Calculated properties

When Au2Ga2Sn [P63/mmc] is calculated with r²SCAN, the field gradient Vzz (Au) is -4.34 ×10²¹ V/m², the field gradient's asymmetry (Au) is 0.00, the quadrupole coupling size (Au) is 57.3 MHz and the highest NQR line (Au) is 28.7 MHz.
When the 193Ir Mössbauer spectrum of cubic AlIrFeTa [#216] is calculated with r²SCAN, the quadrupole splitting (Ir) is -0.19 mm/s, the field gradient Vzz (Ir) is -1.25 ×10²¹ V/m² and the field gradient's asymmetry (Ir) is 0.00.
We ran r²SCAN with spin–orbit coupling on orthorhombic MnOF [#74] and found that its orbital moments (spins along [0 1 −0.02], O) is 0.001 μB, its orbital moments (spins along a, Mn) is -0.003 μB and its orbital moments (spins along a, O) is -0.003 μB.
We ran r²SCAN on tetragonal CoZr$_{4}$Ge [#124] and found that its Curie temperature is 32 K, its mean field temperature is 35 K, its Curie Weiss temperature is 35 K and its magnon bandwidth is 71 meV.
When tetragonal ZnIrNi$_{2}$B [#123] is calculated with r²SCAN, the field gradient Vzz (Ir) is -27.4 ×10²¹ V/m² and the field gradient's asymmetry (Ir) is 0.00.
When tetragonal PtRu$_{2}$La$_{5}$ [#140] is calculated with r²SCAN, the field gradient Vzz (Pt) is -10.5 ×10²¹ V/m² and the field gradient's asymmetry (Pt) is 0.00.
We ran r²SCAN with spin–orbit coupling on monoclinic Cr$_{5}$KO$_{8}$ [#12] and found that its magnetic anisotropy constant is 0.017 MJ/m³ and its magnetic anisotropy energy is 0.0034 meV per magnetic atom.
We ran r²SCAN on monoclinic Sc$_{4}$Sb$_{3}$ [#12] and found that its Curie temperature is 123 K, its Curie Weiss temperature is 177 K, its magnon bandwidth is 286 meV, its spin wave stiffness is 330 meV Å² and its exchange stiffness is 1.1 pJ/m.
We ran r²SCAN+U on CrIrO4 [P2/c] and found that its quadrupole coupling size (Ir) is 296 MHz and its highest NQR line (Ir) is 154 MHz.
We ran r²SCAN with spin–orbit coupling on monoclinic Sn$_{3}$In$_{2}$S$_{7}$ [#11] (remark: The undoped crystal's own electrons and holes change the coefficient by 10 μV/K or more up to 10¹⁸ per cm³ at 600 K and up to 10¹⁹ at 900 K, and the second set's often at heavier doping and lower temperature too. Those values hang on the gap, and on giving electrons and holes the same relaxation time. r2SCAN usually makes a gap too narrow. HSE06 gives these bands a gap of 1.02 eV) and found that its undoped conductivity over relaxation time (best conducting, 300 K) is 5.7e-06 ×10¹⁸ per Ω m s and its undoped conductivity over relaxation time (second, 300 K) is 5.3e-06 ×10¹⁸ per Ω m s.
We ran r²SCAN with HSE06 band edges on K on Ba's site in BaLa2PdO5 [P4/mbm] (in the growth that favours it most) (remark: further charges may be stable) and found that its formation energy with Fermi level at valence band top (charge 0) is 0.86 eV.
We ran r²SCAN with HSE06 band edges on $\mathrm{Al_{Ti}}$ in orthorhombic BaTi$_{4}$O$_{9}$ (barium tetratitanate) [#59] (Wyck. 4e, frac. coords 0.25 0.54 0.69, defect's lowest-energy growth limit) (remark: further charges may be stable) and found that its formation energy with Fermi level at valence band top (charge +1) is 0.38 eV and its formation energy with Fermi level at valence band top (charge 0) is 1.85 eV.
We ran r²SCAN on tetragonal IrPdAgF$_{6}$ [#102] and found that its field gradient Vzz (Ir) is 10.1 ×10²¹ V/m², its field gradient's asymmetry (Ir) is 0.20, its quadrupole coupling size (Ir) is 199 MHz and its highest NQR line (Ir) is 100 MHz.
We ran r²SCAN with HSE06 band edges on $\mathrm{Zn_{i}}$ in triclinic RbZn$_{2}$HP$_{2}$O$_{8}$ [#2] (remark: further charges may be stable) and found that its zero phonon line (electron capture at charge +1) is 3.02 eV, its relaxation energy (electron capture at charge +1) is 1.93 eV, its emission peak if radiative (electron capture at charge +1) is 1.09 eV and its emission width at 300 K (electron capture at charge +1) is 0.84 eV.
We ran HSE06 with spin–orbit coupling on holes in triclinic IrP$_{3}$O$_{9}$ [#2] (remark: The holes are so heavy that they may hop rather than move in bands, which the calculation assumes) and found that its highest power factor over relaxation time (300 K) is 6.3 ×10¹⁰ W/(m K² s), its highest power factor over relaxation time (600 K) is 5.3 ×10¹⁰ W/(m K² s) and its highest power factor over relaxation time (900 K) is 4.3 ×10¹⁰ W/(m K² s).
When tetragonal GaNi$_{2}$Hf$_{2}$Sb [#122] is calculated with GW (G0W0@r²SCAN), the theoretical least direct gap is 0.68 eV, the theoretical band gap with spin-orbit coupling is 0.62 eV and the theoretical least direct gap with spin-orbit coupling is 0.62 eV.
When tetragonal FeRaAsO [#129] is calculated with r²SCAN, the nearest neighbours (Fe–As) is 2.44 Å and the nearest neighbours (Ra–O) is 2.56 Å.
When hexagonal RuFe$_{3}$Hf$_{2}$ [#194] is calculated with r²SCAN with spin–orbit coupling, the orbital moments (spins along c, Hf) is -0.040 μB, the orbital moments (spins along c, Ru) is 0.051 μB and the orbital moments (spins along a, Hf) is -0.037 μB.
We ran r²SCAN on tetragonal MgGd [#123] and found that its lowest plasmon is 10.98 eV and its width of hyperbolic range is 0.00 eV.
When triclinic Rh$_{2}$Co$_{7}$Fe [#2] is calculated with r²SCAN with spin–orbit coupling, the magnetic anisotropy constant is 0.097 MJ/m³, the magnetic anisotropy energy is 0.0089 meV per magnetic atom, the magnetic anisotropy field is 0.14 T, the magnetic hardness parameter is 0.20 and the bound on the energy product is 179 kJ/m³.
We ran r²SCAN with spin–orbit coupling on orthorhombic PtRhNiMn [#47] and found that its orbital moments (spins along a, Rh) is 0.039 μB and its orbital moments (spins along a, Pt) is 0.027 μB.
We ran HSE06 with spin–orbit coupling on C14 Al$_{2}$Hf and found that its undoped Seebeck coefficient (600 K) is -2 μV/K and its undoped Seebeck coefficient (900 K) is -2 μV/K.
We ran r²SCAN+rVV10 with HSE06 band edges on monolayer bismuth oxybromide in contact with iron(110) (remark: this method failed a lab check: a barrier's change between two contacts, against spectra) and found that its electron barrier is -0.633 eV.
When the 197Au Mössbauer spectrum of monoclinic Au$_{2}$Rb$_{6}$OCl$_{2}$ [#12] is calculated with r²SCAN+rVV10, the quadrupole splitting (Au) is -0.36 mm/s, the field gradient Vzz (Au) is -3.19 ×10²¹ V/m² and the field gradient's asymmetry (Au) is 0.56.
We ran r²SCAN on As–Se glass (13 at.% As and 87 at.% Se) (remark: a learned potential made the glass) and found that its static dielectric constant is 10.485.
When $\mathrm{V_{As}}$ in rhombohedral In$_{4}$CdAs$_{4}$Se [#160] (Wyckoff position 3a (0, 0, 0.05)) is calculated with DD-RSH-CAM (remark: further charges may be stable), the transition level above valence band (+3/+1) is 0.22 eV, the transition level below conduction band (+3/+1) is 0.31 eV, the transition level above valence band (+1/0) is 0.53 eV and the transition level below conduction band (+1/0) is 0.00 eV.
When amorphous Sc2O3 on Ga2AsP is calculated with r²SCAN (remark: a learned potential made the glass; this method failed its lab check), the insulator density is 3.718 g/cm³ and the insulator's optical permittivity is 4.258.
When electrons in tetragonal ZnGeAs$_{2}$ (zinc germanium arsenide) [#115] is calculated with HSE06 with spin–orbit coupling, the highest power factor over relaxation time (with a coefficient of at least 100 microvolt per K, 900 K) is 21 ×10¹⁰ W/(m K² s).
When orthorhombic AgSr$_{4}$ [#43] is calculated with r²SCAN, the resistivity times mean free path along worst axis is 44.5 ×10⁻¹⁶ Ω m² and the spin polarisation of current is -16 %.
We ran r²SCAN on rhombohedral InPt$_{2}$Ba [#166] and found that its daylight through a 10 nm film is 43 %.
We ran r²SCAN with spin–orbit coupling on SrFe2P2 [I4/mmm] and found that its magnetic anisotropy constant is 0.076 MJ/m³ and its magnetic anisotropy energy is 0.021 meV per magnetic atom.
We ran r²SCAN on orthorhombic Ag$_{2}$Ca$_{5}$Sr$_{2}$ [#64] and found that its field gradient's asymmetry (Sr) is 0.09 and its field gradient's asymmetry (Ag) is 0.32.